First-principles data

Q: What does HSE06 hybrid DFT give for the molybdenum iron silicide MoFeSi (space group F-43m)?
A: The calculated E$_g$ (direct) is 0.97 eV and the calculated fundamental gap including spin–orbit effects is 0.28 eV.

Q: What does HSE06 hybrid DFT give for Cd$_3$Se$_2$S (space group Cc)?
A: The calculated E$_g$ (direct) is 1.69 eV.

Q: What does HSE06 hybrid DFT give for defect chalcopyrite zinc gallium sulfide?
A: The calculated E$_g$ (direct) is 3.54 eV and the calculated fundamental gap including spin–orbit effects is 3.51 eV.

Task: estimate the HSE06 hybrid DFT result for Na2PdC4 (space group P21/c).
Answer: calculated E$_g$ (direct) 2.99 eV and ρ 3.12 g/cm3